HfZrS2Te2 (C2/m), sheet, 3 layers / rVV10 / near-Fermi-level density of states (DOS, window half-width ≈ 0.2 eV): 0.150 states/eV per atom
Ca3 Ir2 Zn3(001) slab (No. 63), film thickness 7.4 Å / DFT-LDA / near-Fermi-level density of states (DOS, window half-width ≈ 0.2 eV): 0.183 states/eV per atom